Calculated properties

- PbMnOsO$_{6}$ (P$\bar{3}$1c): r2SCAN+U d$_{NN}$(Mn–O) 1.90 Å, d$_{NN}$(Os–O) 1.92 Å, d$_{NN}$(Pb–O) 2.50 Å
- C$_{12}$H$_{14}$CuN$_{4}$O$_{5}$ (C2): r2SCAN+rVV10 shifted to the HSE06 gap E$_{onset}$ (direct absorption, α = 1/μm) 3.40 eV, theoretical absorption threshold measured from the band-gap energy 0.00 eV, E$_{onset}$ (direct absorption, α = 10/μm) 3.42 eV, α$_{direct}$ at λ = 589 nm 0.00 per μm, ideal solar cell efficiency for a 0.5 μm thick absorber with direct absorption only 0.9 %
- La$_{3}$Rh$_{2}$Cu$_{2}$Si$_{4}$ (Immm): r2SCAN ħω_p 3.25 eV, √⟨v_F²⟩ 3.86 ×10⁵ m/s, ρλ 19.0 ×10⁻¹⁶ Ω m², minimum unscreened plasma frequency 3.15 eV, plasma frequency along the direction where it is highest 3.35 eV, ρ × λ (best axis) 17.2 ×10⁻¹⁶ Ω m²
- NaCuUTe$_{3}$ (Cmcm): r2SCAN+rVV10 average volume of sodium atoms by Bader partitioning 10.7 Å³, average volume of copper atoms by Bader partitioning 16.0 Å³, average volume of uranium atoms by Bader partitioning 22.2 Å³, average volume of tellurium atoms by Bader partitioning 41.8 Å³
- Pt$_{4}$Cu$_{5}$Ge (P$\bar{1}$): r2SCAN partial DOS of Pt 5d states at E$_{F}$ per eV and Pt atom 0.24, partial DOS of Cu 3d states at E$_{F}$ per eV and Cu atom 0.13, partial DOS of Ge 4s states at E$_{F}$ per eV and Ge atom 0.070, partial DOS of Ge 4p states at E$_{F}$ per eV and Ge atom 0.27
- Zn$_{2}$AlTe$_{4}$ (P$\bar{4}$2m): r2SCAN+rVV10 N(E$_{F}$) including spin-orbit coupling 0.64 per eV per atom
- LiBiMo2O8 (I-4): HSE06 theoretical energy gap 3.54 eV
- Sm$_{2}$Zn(SO$_{4}$)$_{2}$(TeO$_{3}$)$_{2}$ (P$\bar{1}$): r2SCAN shifted to the HSE06 gap long-wavelength index of refraction 1.80, ε$_{inf}$ 3.26, real refractive index (589 nm) 1.83, long-wavelength birefringence 0.080, Δn(589 nm) 0.089, Abbe no. 45